First-principles data

tetragonal CsSrH₂F (space group P4/mmm), (001) plane strained biaxially by +3%, remaining dimensions unchanged; r2SCAN meta-GGA; strain energy per atom: 6.311 meV per atom; average in-plane stress (tensile positive): 1.397 GPa